DD-PBE0 on HSE06 geometries run on B4 ZnO, As(Zn), charge +2, spin 1/2, about C3v symmetry, nucleus: Zn with 4 O at 1.93 to 2.09 Å, 3.33 Å from the atom with the most spin, mean of 6 alike (remark: this charge is never the stable one; the isotropic part lacks core polarization) finished: ⁶⁷Zn isotropic hyperfine interaction A_iso = 6.64 MHz, ⁶⁷Zn dipolar hyperfine coupling T (A∥ = a_iso + 2T) = 0.65 MHz
DD-PBE0 on HSE06 geometries run on monoclinic Ga1 In1 O4 Zn1 (P2/m), W(In)–v(In) pair, Ga and Zn ordered in rows, charge +2, spin 1, on the In site with 6 O at a mean 2.19 Å and the In site with 6 O at a mean 2.19 Å, about C2 symmetry, nucleus: Zn with 5 O at 1.95 to 2.18 Å, 2.04 Å from the atom with the most spin, mean of 2 alike (remark: the isotropic part lacks core polarization) finished: ⁶⁷Zn isotropic hyperfine interaction A_iso = -10.0 MHz, ⁶⁷Zn dipolar hyperfine coupling T (A∥ = a_iso + 2T) = 1.28 MHz